{"formula": "ordered Hf0.5Zr0.5Mn2", "sg": "F-43m", "xc": "SevenNet-l3i5 (machine-learned potential)", "E_f [eV per atom]": -0.28}
{"formula": "Mg2LiInSe4", "sg": "Cm", "xc": "LDA+SOC", "remark": "doubtful: it includes the strain energy of another functional's geometry", "E_f [eV per atom]": -1.02}
{"formula": "V3Mo3Pd2", "sg": "R32", "xc": "PET-OMat-S (machine-learned potential)", "E_f [eV per atom]": -0.03}
{"formula": "HfCoCuAl", "sg": "Pmm2", "xc": "PET-OMat-S (machine-learned potential)", "E_f [eV per atom]": -0.17}